La3FeBi [R3m] / r²SCAN+rVV10 / average volume per atom 28.7 A^3/atom